Simulation summary

## SrSc<sub>3</sub>As<sub>3</sub> in R3m
r²SCAN results
formation energy: -1.28 eV per atom

## Nb<sub>5</sub>N<sub>2</sub> in C222<sub>1</sub>
r²SCAN results
magnetic moment: 0.00 μB per atom

## AlNb<sub>3</sub>O<sub>6</sub> in R-3
r²SCAN results
magnetic moment: 0.00 μB per atom

## Cr<sub>2</sub>W<sub>2</sub>O<sub>9</sub> in Pmmn
HSE results
calculated band gap: 1.87 eV